Calculated properties

crystal, symmetry, system, theory, remark, substitution energy E_sub [eV]
CuGaW2O8, "C2/c, no. 15", "substitutional N on the O site (N_O) (next to 1 Cu and 2 W), substituted fraction x = 1/32", DFT-PBEsol, -, 3.22
AcZn2PN4, "I-42m, no. 121", "substitutional C on the N site (C_N), substituted fraction x = 1/16", DFT-PBEsol, doubtful, 3.16